First-principles data

rev-vdW-DF2 predicts that the dissociation step *AlH(CH3)2F → *AlH(CH3)F + *CH3 on the (110) facet of IrAl terminated by both Al and Ir (remark: this method missed its lab check; a bond is so stretched that an adsorbate may be little more than its pieces) has an intrinsic activation energy of the surface step, from the adsorbed reactant of 0.22 eV.
HSE06 gives a Si dangling bond (backed by three Si, a centre of the Pb family) near the interface of SiO2 on pseudomorphic Si0.75Ge0.25(110) with the in-plane lattice constant of Si (1.0 angstroms inside the Si0.75Ge0.25 from interface 1) (remark: one site in one model; this method failed its lab check on Si and SiC) a Franck–Condon (vertical) charge transition level, 0 → -1, above the Si0.75Ge0.25 valence band edge of 1.01 eV, an E_relax after vertical transition (0 → -1) of 0.36 eV, a Franck–Condon (vertical) charge transition level, -1 → 0, above the Si0.75Ge0.25 valence band edge of 0.22 eV, an E_relax after vertical transition (-1 → 0) of 0.43 eV and a ΔQ (0/-1) of 2.9 amu^½ Å.
PBEsol on r2SCAN geometries predicts that La on Hf's site (3.0 Å into the monoclinic HfO2(010) from the electrode's outer plane; nearest its centre are La at 0.0 Å, O at 2.3 Å and O at 2.3 Å) in a stack of monoclinic HfO2(010) sandwiched between TiN(001) electrodes with an excess of 7.5 O atoms/nm² (remark: atoms' shifts narrowly missed their lab check; one small model of the interface; includes a wider rearrangement of the stack) has an initial-state Hf 4f BE with the defect minus that without it, for one atom 3.5 Å from the defect center of -0.05 eV, an initial-state Hf 4f BE with the defect minus that without it, for one atom 3.6 Å from the defect center of -0.24 eV and an initial-state O 1s BE with the defect minus that without it, for one atom 3.7 Å from the defect center of 0.15 eV.
rev-vdW-DF2//r2SCAN+rVV10 gives the reaction H2O(g) → OH* + H* (dissociative adsorption) at the two atoms of the upper terrace's last dimer (bare Si and bare Si) on otherwise H-covered Si(001)-2×1 with rebonded SB steps (4.73 nm² cell) (remark: r2SCAN+rVV10 missed its lab check on barriers) an activation energy from the adsorbed state of 0.18 eV, a ΔETS with reactants at infinite separation as reference of -0.41 eV and an activation energy for the back reaction of 2.06 eV.
rev-vdW-DF2 predicts that a single Sb_Si defect 4.1 Å beneath the Si-terminated NbSi2(10-12) surface has a z(Sb) − z(top atoms of clean surface) of -4.07 Å, a deviation of the antimony atom from the regular lattice position of 0.06 Å, a shortest d(Sb–Nb) of 2.70 Å, a shortest d(Sb–Si) of 2.72 Å, a Bader effective charge of Sb of -0.32 e and a max. host atom displacement of 0.17 Å.
rev-vdW-DF2 predicts that the reaction Al(CH3CH(CH2)CH3)(CH2CHCH2)* → Al(CH3CH(CH2)CH3)* + CH2CHCH2* on Al/Ni-terminated NiAl(110) (remark: this method puts whole depositions too far uphill) has a reaction energy E_rxn, non-interacting separate adsorbates of 0.07 eV.
LAK + Landauer transport gives the Al-doped Σ11(113)[1-10] symmetric tilt grain boundary in bcc Mo (substituted for Mo, areal solute concentration 3.04 atoms/nm²) (remark: the same calculation in r2SCAN missed its lab check on pure metals' clean boundaries; may not be converged) a change in specific resistance relative to the clean grain boundary of 0.261 fΩ m², a resistance-area product of 1.17 fΩ m², a mean electron reflection probability of 57.9 % and a Landauer G/A of 0.4946 ×10¹⁵ S/m².
r2SCAN+rVV10 gives adsorbed InCl3 on the Si0.5Ge0.5(100)-2×1 surface with singly H-terminated dimers (one H per dimer atom) (coverage 0.82 per nm², reacted: its In on 1 Ge, 1 of its Cl on 1 Si, inserted into a surface bond, and in the surface 1 Ge-Si bond opened) (remark: not checked against measurements; one random arrangement of the alloy; counts from the monomer, though the vapour can be largely dimers; other products may be lower) an energy of reactive adsorption from the gas phase, negative for exothermic adsorption of -1.14 eV.
HSE06-D3(BJ)//r2SCAN+rVV10 gives the reaction C2F3O2* + H* → CF3COOH at a full inhibitor layer of CF3COOH (bound by CF3COOH + OH* → C2O2F3* + H2O; 3.4 per nm²) on a-SiO2 (4.1 OH/nm²) (supercell area of 1.45 nm²) (remark: r2SCAN+rVV10 missed its lab check on layers' densities and losses; a lower path may exist; one patch of a glass that a learned potential made; the products lie above the transition state; the slab has a lower form) an energy barrier of 0.67 eV.
transition-state theory on r2SCAN+rVV10 gives HfI4 adsorbed on a full inhibitor layer of butylphosphonic acid (bound by BuPO3H2 + OH* → PC4H10O3* + H2O; 3.3 per nm²) on a-HfO2 (6.7 OH/nm²) (at a gas pressure of 10 Pa, in a 1.19 nm² simulation cell) (remark: not checked against measurements; one patch of a glass that a learned potential made; with estimated vibrations) a log10 of the fractional coverage of physisorbed or chemisorbed intact molecules in equilibrium with the gas at 250 °C, not counting reactions of -9.1.
r2SCAN+rVV10 gives Zn-Ta co-doped wurtzite AlN with 16.7% Zn and 8.33% Ta on the cation sites (unstressed, one Al36Zn8Ta4N48 SQS, +P to −P along the lowest unconstrained path located, 48 f.u. switched) a volume per cation at the transition state of 22.21 Å³, a c/a ratio at the transition state of 1.610 and a calculated Eg (at the transition state) of 1.99 eV.
scalar-relativistic Hartree-Fock predicts that an isolated P⁰–Xe⁰ atom pair (state: lowest found, energy reference: free atoms) (remark: not checked against measurements) has an interatomic potential at 3.25 Å of 0.376 eV, an interatomic potential at 3.5 Å of 0.193 eV and an interatomic potential at 3.75 Å of 0.098 eV.
LAK on r2SCAN geometries predicts that an O atom (bonded to 1 In, 1 Ga and 2 Zn; 2.60 Å from the defect) at an O vacancy holding two H (charge +2; as one H on metal and a hydroxyl; the missing O was bonded to 2 In and 2 Zn; nearest metals In at 2.0 Å, Zn at 2.2 Å, In at 2.4 Å, Zn at 2.7 Å and Zn at 3.1 Å) in a-InGaZnO (In:Ga:Zn = 3:1:1) (remark: such values missed their lab check; a learned potential made the glass) has an electric quadrupole coupling constant C_Q of the O-17 nucleus of 2.61 MHz.
G0W0@r2SCAN + r2SCAN relaxation energies predicts that Co_i in t-zirconium oxide (remark: a lower state may be missing; less sure for a partly filled d or f shell; the host's gap may be too narrow; not converged with the cell's size; not checked against measurements) has a transition level ε(3+/5+) measured from the VBM of 1.59 eV and a transition level ε(−/0) measured from the VBM of 5.12 eV.
r2SCAN gives a Zn atom (with a share of the trapped electrons; neighbours O at 1.95 and 2.27 Å; H at 1.75 Å; nearest metal Ga at 2.32 Å; 1.75 Å from the defect) at an O vacancy holding one H (charge -1; as H on metal; the missing O was bonded to 1 In and 2 Zn; nearest metals Zn at 1.9 Å, In at 2.4 Å, Zn at 2.8 Å, Ga at 3.2 Å and Ga at 3.4 Å) in a-InGaZnO4 (low density, 5.24 g/cc) (remark: such values missed their lab check; a learned potential made the glass; metals trap two of the electrons, and in HSE06 such forms are almost never as stable as charge +1; the sign means little, as η is near 1) a ⁶⁷Zn quadrupolar coupling constant C_Q of 33.5 MHz and an asymmetry parameter of the nuclear quadrupole interaction of 0.94.
PBE0-D3(BJ)//ωB97X-D3(BJ) predicts that the gas-phase dissociative ionization e⁻ + 1,3,5-C6H3F3 → C6H2F3⁺ (SMILES Fc1[c]c(F)cc(F)c1) + H + 2 e⁻ (parent molecule: 1,3,5-trifluorobenzene) has a 0 K thermochemical threshold energy of 14.31 eV.